Computed values

Task: estimate the a collision-limit estimate on ωB97M-V//PBE0-D3(BJ) result for the gas-phase reaction YCp2Cl → YCp2 + Cl (remark: not checked against measurements).
Answer: log10 of an upper bound on the high-pressure rate constant in s⁻¹ at 200 °C -43.6, log10 of an upper bound on the high-pressure rate constant in s⁻¹ at 300 °C -33.1 and log10 of an upper bound on the high-pressure rate constant in s⁻¹ at 400 °C -25.7

Q: What does RPBE//rev-vdW-DF2 give for the dissociation of adsorbed HCN into adsorbed CH and adsorbed N on the N-terminated (10-11) surface of ε-TaN (remark: not checked against measurements)?
A: The surface reaction energy ΔE, each adsorbate in its own cell is -0.62 eV.

Task: estimate the r2SCAN result for Mg on Zn's site with added H near the interface of amorphous Al2O3 on amorphous InGaZn4O7 (2.4 Å into the amorphous InGaZn4O7 from interface 1) (remark: one site in one model; not checked against measurements).
Answer: passivation energy with respect to molecular H₂ for EF at midgap of amorphous InGaZn₄O₇ (exothermic < 0) -1.35 eV

Q: What does ωB97M-V/C-PCM//B3LYP-D4 give for the aqueous GeF₃-SiH₃ + OH⁻ reaction (Ge–Si cleavage, SiGe cluster model) (associative attack at 1 molar etchant, with 3 more water molecules included explicitly) (remark: this method missed its lab check; no saddle was found, so a constrained structure stands in for it; in ωB97M-V/SMD it lies below a neighboring minimum, so is no barrier from that side)?
A: The ΔG at 25 °C from the separated reactants to the first transition state (Ge–O bond formation with hydrogen transfer) is 32.4 kJ mol⁻¹.

Q: What does ωB97X-D3(BJ) give for gaseous Ni(PMe3)⁻ (doublet, in loosely held pieces, anion of: (trimethylphosphine)nickel)?
A: The distance between the nickel and phosphorus atoms is 4.699 Å.

Q: What does LAK on r2SCAN geometries give for an In atom (with a share of the trapped electrons; neighbours O at 2.14, 2.22 and 2.39 Å; nearest metal Ga at 3.22 Å; 4.11 Å from the defect) at interstitial H (charge -1; as a hydroxyl; nearest metals Ga at 2.3 Å, Ga at 2.5 Å, In at 2.7 Å, In at 2.9 Å and Ga at 2.9 Å) in melt-quenched amorphous InGaZnO₄ (quench rate 3 K/ps) (remark: such values missed their lab check, which had only other elements; a learned potential made the glass; it may ionize in a larger cell; metals trap two of the electrons, and in HSE06 such forms are almost never as stable as charge +1; includes a lasting rearrangement of the glass; the sign means little, as η is near 1)?
A: The ¹¹⁵In quadrupole coupling C_Q (eQV_zz/h) is 256 MHz and the asymmetry parameter of the nuclear quadrupole interaction is 0.98.

Q: What does r2SCAN ΔSCF on r2SCAN+rVV10 geometries give for a C atom (in C2H6ClSi; bonded to 3 H and Si; one of 2 alike) of reacted SiMe2Cl2 (split into C2H6ClSi (on Si) and Cl (on Si)) on bare Si(100) slab with p(2×2) dimer buckling (0.85 nm⁻² coverage) (remark: not checked against measurements; other products may be lower)?
A: The core-level C 1s binding-energy shift (relative to C bonded to 3 H and Si in gaseous SiMe2Cl2) is -1.26 eV, the initial-state part of the C 1s shift (relative to C bonded to 3 H and Si in gaseous SiMe2Cl2) is 0.30 eV and the final-state (screening) part of the C 1s shift (relative to C bonded to 3 H and Si in gaseous SiMe2Cl2) is -1.56 eV.

Q: What does HSE06-D3//r2SCAN+rVV10 give for CH₂F₂ precursor or reactant on an unpassivated α-Al₂O₃(0001) surface (adsorbed without dissociation, 0.73/nm²) (remark: not checked against measurements)?
A: The energy of adsorption, negative when adsorption is favorable is -0.87 eV.

Task: estimate the r2SCAN result for oxygen diffusing interstitially in CuAl₂ (space group I4/mcm, #140) (highest TS for [001] diffusion, O–Al coordination number 3).
Answer: shortest oxygen-aluminum distance 1.76 Å, distance from O to the nearest ideal Al lattice site 1.47 Å and O jump distance 2.40 Å

Task: estimate the scalar-relativistic r2SCAN result for an isolated neutral O–Si atom pair (zero of energy at infinitely separated atoms, lowest electronic state obtained) (remark: not checked against measurements).
Answer: interatomic potential energy U(r) at r = 0.35 Å 786.4 eV, interatomic potential energy U(r) at r = 0.4 Å 553.8 eV, interatomic potential energy U(r) at r = 0.45 Å 400.7 eV, interatomic potential energy U(r) at r = 0.5 Å 297.9 eV, interatomic potential energy U(r) at r = 0.6 Å 177.4 eV and interatomic potential energy U(r) at r = 0.7 Å 113.6 eV

Q: What does r2SCAN on r2SCAN+rVV10 geometries give for a C atom (bonded to H, O and 2 C) of intact adsorbed iPrOH on fluorinated (-111) facet of m-HfO₂ (θ_F = 18.3 nm⁻²) (0.76 nm⁻² coverage) (remark: the surface is metastable, as it has a lower form; a bond of the surface opens)?
A: The ground-state Bader charge of C is 0.40 e, the QTAIM charge of C in the presence of the core hole, including the hole's charge is -0.62 e and the change in adsorbate Bader electron population from the ground state to the core-hole state (overestimates electron transfer) is 0.12.

Task: estimate the rev-vdW-DF2 result for the elementary step WCl₆* + Zn* → WCl₅* + ZnCl* on W(110) (remark: this method missed its lab check; only an estimate, as no saddle converged).
Answer: barrier height from the separately adsorbed reactants 0.01 eV

Task: estimate the r2SCAN-D4//ωB97X-D3(BJ) result for gaseous InMeEt (name: ethyl(methyl)indium) (remark: not checked against measurements).
Answer: first vertical ionization energy 6.71 eV, adiabatic ionization potential 5.82 eV, EA_v 0.71 eV, adiabatic electron affinity 1.18 eV and anion VDE 1.35 eV

Q: What does RPBE on rescaled PBEsol geometries give for the solute Mn on the (111) surface of Cu (space group Fm-3m) (unreconstructed, with the A step (close-packed, with a square microfacet), on the vicinal (557) surface with terraces 12.4 Å wide, one Mn per 7.6 Å of step) (remark: not checked against measurements; the binding is too near zero to tell its sign)?
A: The E_terrace − E_step (total energies at the most stable site of each kind, positive if the step is preferred) is 0.04 eV, the shift in step-edge energy per unit length for terrace-to-step transfer of manganese is -5 meV/Å, the base-10 logarithm of the occupation of the most favourable step site relative to the most favourable terrace site (dilute Boltzmann approximation, 25 °C) is 0.7, the base-10 logarithm of the occupation of the most favourable step site relative to the most favourable terrace site (dilute Boltzmann approximation, 200 °C) is 0.4 and the base-10 logarithm of the occupation of the most favourable step site relative to the most favourable terrace site (dilute Boltzmann approximation, 400 °C) is 0.3.

Q: What does transition-state theory on optB88-vdW//r2SCAN+rVV10 give for the reaction Ta(NMe2)5 → Ta(NMe2)4* + NMe2* (with further changes of bonds; Ta(NMe2)5 = pentakis(dimethylamido)tantalum) on Cu₂O(100) model of the Cu native oxide, with 5.6 bridging OH sites per nm² (1.43 nm² slab cell, gas phase at 10 Pa) (remark: r2SCAN+rVV10 missed its lab check on sticking probabilities; the saddle may be that of another motion; with estimated vibrations)?
A: The log10 of the forward rate constant from the adsorbed state (s⁻¹) at 250 °C is 5.5.

Task: estimate the PBEsol on HSE06 geometries result for arsenic replacing silicon complexed with magnesium replacing silicon (As_{Si}–Mg_{Si}) in quartz (SiO₂) (space group P3₂21, #154) (charge 0, spin 1/2, about C1 symmetry, nucleus: Mg with 4 O at 1.81 to 1.92 Å, part of the defect, 1.9 Å from the atom with the most spin) (remark: HSE06, which gave the structure, may spread the hole too far).
Answer: CQ(²⁵Mg) -16.8 MHz and site spin magnetisation (Voronoi-cell integration) -0.005 electrons